Calculated properties

At the TM level, the (110) facet of tetragonal HfMoSi$_4$ in P4/mmm (9.1 Å thick film) shows an E$_{vac}$ − E$_F$ of 4.19 eV.

According to r²SCAN, a Mg atom occupying a Ga lattice site in tetragonal InGa$_2$As$_2$Sb in I-4m2 (on 1 of 10 sublattice sites) (remark: doubtful) has a substitution energy of 0.06 eV.